First-principles data

| Compound | Symmetry | System | Method | Remark | Result |
|---|---|---|---|---|---|
| a-In–Ga–Zn–O with cation ratio In:Ga:Zn = 1:1:2 | - | In atom (bonded to 5 O and 1 H; to 5 O without the defect; 1.91 Å from the defect) at interstitial H (charge -1; as H on metal; nearest metals Zn at 1.7 Å, In at 1.9 Å, Zn at 3.2 Å, Ga at 3.3 Å and Ga at 3.3 Å) | r2SCAN | not checked against measurements; a learned potential made the glass; usually not the lowest form at this charge; without the cell's charged background, about 0.2 eV higher per unit of positive charge; with the core hole its sign may differ | initial-state ΔBE(In 1s) vs. the In mean in the defect-free film 0.13 eV; In 1s binding energy shift in the initial-state approximation, relative to the same atom without the defect -0.17 eV |
| Zr–O bond cleavage in ZrF3-OZr(OH)3 (a cluster model of ZrO2) by HF together with H3O⁺ in aqueous solution | - | 3 more waters included explicitly, 1 mol dm⁻³ etchant with its components already associated, metal first takes up the new ligand | r2SCAN-D4/SMD//B3LYP-D4 | this method missed its lab check; includes the metal's uptake of water; the metal may hold too few waters; forms with a further bridge, which can be much lower, were left out | free energy of the pre-reaction complex with respect to the isolated reactants at 25 °C -127.3 kJ mol⁻¹; G_rel of the 1st TS (forming Zr–F bond, 25 °C, zero at separated reactants) -86.9 kJ mol⁻¹; relative free energy ΔG of IM1 at 25 °C (bond still intact, new ligand other than water at the metal centre, separated reactants taken as zero) -159.2 kJ mol⁻¹; relative Gibbs energy of TS2 (2 H transfers, 25 °C, separated reactants = 0) -119.9 kJ mol⁻¹; Gibbs free energy of the second intermediate (bond intact, new non-water ligand on the metal) relative to the separated reactants at 25 °C -126.3 kJ mol⁻¹; ΔG(separated reactants → Zr-O cleavage TS3) at 25 °C -104.9 kJ mol⁻¹ |
| CH3N(CH3)CH2C(CH3)O adsorbed on Al/Ni-terminated NiAl(110) | - | - | optB88-vdW//rev-vdW-DF2 | the same calculation in rev-vdW-DF2 missed its lab check | adsorption energy (negative values indicate binding) -1.70 eV; formation energy ΔE_f with respect to gaseous CH4, H2O, NH3 and H2 3.64 eV |
| gaseous MoSF | - | name: fluorosulfidomolybdenum | B2GP-PLYP-D3(BJ)//ωB97X-D3(BJ) | not checked against measurements; a ground state's spin is unsure; spin-contaminated | E(neutral) − E(anion) at the anion's equilibrium geometry 1.99 eV |
| carbon-bridged OSG (SiCOH) with bridging CH2:O = 1:3 (model Si32C16O48H32) | - | reaction Si-C + H2O → Si-OH + H-C of one molecule with one Si-C bond, one bond chosen for a low TS, 1.86 Å long, coordination 3 O + 1 C at the attacked Si and 2 H + 2 Si at the leaving C, angles to the bond at that C 110°, 110°, 112° | rev-vdW-DF2 on r2SCAN+rVV10 geometries | not checked against measurements; the glass is a bond-switching model | initial-state energy (molecule next to the bond) referenced to the free gas and the bare glass -0.50 eV |
| amorphous HfO2 with 6.7 OH per nm² | - | H2O adsorbed on a full inhibitor layer of pyrrole (bound by pyrrole + OH* → C4H4N* + H2O; 3.3 per nm²), 1.19 nm² cell | transition-state theory on r2SCAN+rVV10 | this method missed its lab check on layers' densities and losses; one patch of a glass that a learned potential made | Arrhenius desorption activation energy of the intact molecule at 250 °C 1.00 eV; log10 of the frequency factor for molecular desorption in s⁻¹ at 250 °C 16.4; log10 of the molecular desorption rate constant in s⁻¹ at 150 °C 4.5; log10 of the molecular desorption rate constant in s⁻¹ at 250 °C 6.8; log10 of the molecular desorption rate constant in s⁻¹ at 350 °C 8.3; log10 of the molecular desorption rate constant in s⁻¹ at 450 °C 9.4 |
| diamond cubic Si | Fd-3m | Zn on Si's site, charge 0, spin 1, about C3v symmetry, nucleus: Si with 4 Si at 2.35 to 2.37 Å, 3.84 Å from the atom with the most spin, mean of 6 alike | PBEsol on HSE06 geometries | the ground state is unsure; sensitive to the k-mesh | integrated spin magnetization in the atom's Voronoi volume 0.034 electrons |
| a-In–Ga–Zn–O with cation ratio In:Ga:Zn = 2:1:1 | - | O atom (bonded to 4 In; 3.36 Å from the defect) at interstitial H (charge -1; as a hydroxyl; nearest metals Zn at 2.4 Å, Ga at 2.9 Å, In at 2.9 Å, In at 2.9 Å and In at 3.0 Å) | HSE06 on r2SCAN geometries | such values missed their lab check; a learned potential made the glass; it may ionize in a larger cell; metals trap two of the electrons, and in HSE06 such forms are almost never as stable as charge +1 | C_Q(¹⁷O) 2.30 MHz |
| gas-phase reaction Ti(C6H6)2 → Ti(C6H6) + C6H6 | - | - | CCSD(T)//PBE0-D3(BJ) | not checked against measurements; the program warned about an electronic state; a ground state's spin is unsure | molar reaction enthalpy at 298 K 392.8 kJ mol⁻¹ |
| near-interface carbon interstitial in SiO2/4H-SiC(1-100) | - | 5.7 Å into the amorphous SiO2 from interface 1, bonded to 1 O + 1 Si at charge +2, bonded to 1 O + 2 Si at charge -2, Fermi level at the VBM of 4H-SiC, against graphite | HSE06 | one site in one model; not checked against measurements | formation energy of the defect with charge q = +1 3.68 eV |
| Rh(CH2CHCH2)3 + HCl → Rh(CH2CHCH2)2Cl + CH3CHCH2 (gas-phase protonolysis) | - | - | transition-state theory with Eckart tunneling on PW6B95-D3(BJ)//ωB97X-D3(BJ) | the same calculation in ωB97M-V missed its lab check on rates | log₁₀ of the rate coefficient in cm³ molecule⁻¹ s⁻¹ at 100 °C in the high-pressure limit -18.8; log₁₀ of the rate coefficient in cm³ molecule⁻¹ s⁻¹ at 200 °C in the high-pressure limit -17.7; log₁₀ of the rate coefficient in cm³ molecule⁻¹ s⁻¹ at 300 °C in the high-pressure limit -17.0; log₁₀ of the rate coefficient in cm³ molecule⁻¹ s⁻¹ at 400 °C in the high-pressure limit -16.5 |
| bare Mo(110) | - | reaction [C5H7O2]* + MoCp2H2 → H* + [C5H7O2]MoH(C5H5)2* (MoCp2H2 = bis(cyclopentadienyl)dihydridomolybdenum) at a full inhibitor layer of acetylacetone (enol) (bound by Hacac → C5H7O2* + ½ H2; 3.3 per nm²), 1.54 nm² cell, gas at 10 Pa | transition-state theory on rev-vdW-DF2//r2SCAN+rVV10 | not checked against measurements; from a constrained structure, not a true saddle; its electronic state is in doubt; the final products' energy is unknown; with estimated vibrations | lg(r_net / s⁻¹) per site, competing pathways excluded, T = 150 °C -72.6; lg(r_net / s⁻¹) per site, competing pathways excluded, T = 250 °C -59.0; lg(r_net / s⁻¹) per site, competing pathways excluded, T = 350 °C -49.7 |
| bcc W(110) / one sheet of 2H-TaS2 / bcc W(110) junction | - | bottom-up order, 11:8:11 commensurate surface cells, strain magnitude ≤ 2%, twist of 11° then 11° between successive close-packed rows, sheet zigzag rows taken as its close-packed rows | PBEsol + Landauer transport | the same calculation in r2SCAN missed its lab check on sharp joins of pure metals; an idealized interface | resistance–area product (RA) 6.75 fΩ m²; electron reflection coefficient R (mean) 86.0 %; area-normalised Landauer conductance, G/A 0.1273 ×10¹⁵ S/m² |
| gas-phase dissociative electron attachment e⁻ + SiMe3Cl → SiMe2Cl⁻ + CH3 | - | - | PBE0-D3(BJ)//ωB97X-D3(BJ) | not checked against measurements | thermochemical threshold at 0 K 2.44 eV |
| Sn-Zn-O in the amorphous phase, cation composition Sn:Zn = 2:1 | - | - | r2SCAN | a learned potential made the glass; not checked against measurements | share of linked metal-oxygen polyhedra that share a corner 74 %; share of linked metal-oxygen polyhedra that share an edge 25 %; share of linked metal-oxygen polyhedra that share a face 1 % |
| O vacancy close to the interface between Al2O3 and 4H-SiC(0001) | - | 0.8 Å into the amorphous Al2O3 from interface 1, the Si face, (0001), of 4H-SiC against Al2O3, at a site bonded to 1 Al + 1 Si | TASK | one site in one model; a metastable level in HSE06; a lower structure may be missing; the same calculation in HSE06 missed its lab check | ε(+2/+1) − E_VBM, 4H-SiC 0.69 eV |